Computed values

Q: What does vdW-DF give for trigonal Sc₂C in P3̄m1?
A: The density of electronic states g(E) within roughly 0.4 eV on either side of the Fermi level is 0.848 states/eV per atom.

Q: What does HSE03 give for trigonal CoPdAu₂In in P3m1?
A: The density of electronic states g(E) within roughly 0.4 eV on either side of the Fermi level is 0.390 states/eV per atom and the largest atomic spin magnetic moment is 2.162 μB.